Compound	System	Functional	Remark	Result
vacuum-separated Hf<sub>0.5</sub>Zr<sub>0.5</sub>O<sub>2</sub> (110) slab containing 6 cation planes and constructed from the tetragonal structure (space group P42/nmc)	indexed on a 3.6 × 3.6 × 5.2 Å cell, Hf and Zr in alternate planes, with 1 × (O replaced by NH) on each face per 26 Å² cell	HSE06 on r²SCAN+rVV10 geometries	not checked against measurements; it may have no barrier to the lower form; sensitive to the arrangement of H; only metastable; the k-mesh can miss a band edge	ionisation energy (mean of both faces) 6.30 eV; electron affinity (mean of both faces) 2.30 eV; calculated band gap (counting any surface states) 4.00 eV
vacuum-separated HfO<sub>2</sub> (011) slab containing 7 cation planes and constructed from the nonpolar orthorhombic structure (space group Pbcn)	indexed on a 4.9 × 5.7 × 5.2 Å cell, bare	HSE06 on r²SCAN+rVV10 geometries	not checked against measurements; the k-mesh can miss a band edge	ionisation energy (mean of both faces) 8.20 eV; electron affinity (mean of both faces) 2.37 eV; calculated band gap (counting any surface states) 5.84 eV
Pca2_1 ZrO<sub>2</sub> (011) slab in vacuum (8 cation layers)	polar axis c, with 1 × (3 O replaced by 2 N) on each face per 38 Å² cell	one-shot HSE06 on r²SCAN+rVV10 orbitals and geometries	not checked against measurements; it may have no barrier to the lower form; only metastable; the k-mesh can miss a band edge	ionisation energy (polarization's positive face) 5.14 eV; ionisation energy (polarization's negative face) 6.08 eV; electron affinity (polarization's positive face) 1.83 eV; electron affinity (polarization's negative face) 2.77 eV; calculated band gap (counting any surface states) 3.31 eV